Crystal  Space group  System  Functional  Conduction-band DOS effective mass from HSE06 [m0]
SrMgC4  P42/nnm, tetragonal  -  HSE06 with spin-orbit coupling where it matters, at 300 K  0.96
Mg4Zn3O7  C2/m, monoclinic  -  HSE06 with spin-orbit coupling where it matters, at 300 K  0.31
Sc2Ga5RhO12  P-1, triclinic  carriers: electrons  HSE06 with spin-orbit coupling where it matters, at 300 K  1.79
α-ZnSO4  -  -  HSE06 with spin-orbit coupling where it matters, at 300 K  0.47